{"compound": "monoclinic Nb3Ta3As2P4", "space_group": "Cm", "method": "MACE-MPA-0 (machine-learned potential)", "polycrystalline transverse sound velocity [km s⁻¹]": 3.538, "θD^el [K]": 463.2}
{"compound": "cubic potassium tantalum niobium oxide (K2TaNbO6)", "space_group": "Fm-3m", "system": "Ti_Ta center, site fraction 1/4", "method": "DFT-PBE", "lattice parameter a [Å]": 8.043, "mean dopant-site bond length (CN = 6) [Å]": 2.020, "change in cell volume per atom [%]": -0.397}